DFT results

trigonal ordered WS₀.₅Se₁.₅ (P3m1), -3.6% equibiaxial strain in (0001) | LDA (VWN) | calculated band gap 0.84 eV